- InGaZnO4 (amorphous, low density, 5.24 g/cm³), O atom (bonded to 1 In and 3 Zn; 2.69 Å from the defect) at an O vacancy (charge +2; the missing O was bonded to 1 Ga and 2 Zn; nearest metals Zn at 2.1 Å, Zn at 3.1 Å, Zn at 3.3 Å, Zn at 3.4 Å and In at 3.4 Å): r²SCAN (remark: not checked against measurements; a learned potential made the glass; includes a lasting rearrangement of the glass; without the cell's charged background, about 0.2 eV higher per unit of positive charge; with the core hole its sign may differ) O 1s BE shift (initial state only) vs. mean O BE of the defect-free film 0.59 eV, initial-state oxygen 1s core-electron binding energy minus that of the same atom without the defect 0.43 eV
- amorphous oxide with a metal composition of In:Ga:Zn = 1:1:4, O atom (bonded to 2 In and 1 Zn; 3.35 Å from the defect) at interstitial H (charge +1; as a hydroxyl; nearest metals Ga at 2.4 Å, Zn at 2.6 Å, In at 2.6 Å, Ga at 3.1 Å and Ga at 3.5 Å): r²SCAN (remark: not checked against measurements; a learned potential made the glass; without the cell's charged background, about 0.2 eV higher per unit of positive charge; with the core hole its sign may differ) O 1s BE shift (initial state only) vs. mean O BE of the defect-free film -0.16 eV, initial-state oxygen 1s core-electron binding energy minus that of the same atom without the defect 0.09 eV
- amorphous oxide with a metal composition of In:Ga:Zn = 2:1:2, O atom (bonded to 2 In and 2 Zn; 3.73 Å from the defect) at interstitial H (charge +1; as a hydroxyl; nearest metals In at 2.5 Å, In at 2.7 Å, In at 2.8 Å, Zn at 2.8 Å and In at 2.9 Å): r²SCAN (remark: not checked against measurements; a learned potential made the glass; includes a lasting rearrangement of the glass; without the cell's charged background, about 0.2 eV higher per unit of positive charge; with the core hole its sign may differ) O 1s BE shift (initial state only) vs. mean O BE of the defect-free film 0.25 eV, initial-state oxygen 1s core-electron binding energy minus that of the same atom without the defect 0.10 eV
- amorphous oxide with a metal composition of In:Ga:Zn = 4:2:3, O atom (bonded to 1 In and 2 Ga; 2.10 Å from the defect) at an O vacancy holding two H (charge +2; as one H on metal and a hydroxyl; the missing O was bonded to 3 In; nearest metals In at 2.1 Å, In at 2.5 Å, Zn at 2.8 Å, In at 2.9 Å and Zn at 3.4 Å): r²SCAN (remark: not checked against measurements; a learned potential made the glass; without the cell's charged background, about 0.2 eV higher per unit of positive charge; with the core hole its sign may differ) O 1s BE shift (initial state only) vs. mean O BE of the defect-free film 0.11 eV, initial-state oxygen 1s core-electron binding energy minus that of the same atom without the defect 0.11 eV
- amorphous oxide with a metal composition of In:Ga:Zn = 2:1:1, O atom (bonded to 2 In, 1 Ga and 1 Zn; 2.93 Å from the defect) at an O vacancy holding two H (charge +2; as one H on metal and a hydroxyl; the missing O was bonded to 4 In; nearest metals In at 2.0 Å, In at 2.3 Å, In at 2.4 Å, In at 2.7 Å and In at 3.6 Å): r²SCAN (remark: not checked against measurements; a learned potential made the glass; without the cell's charged background, about 0.2 eV higher per unit of positive charge; with the core hole its sign may differ) O 1s BE shift (initial state only) vs. mean O BE of the defect-free film 0.36 eV, initial-state oxygen 1s core-electron binding energy minus that of the same atom without the defect 0.13 eV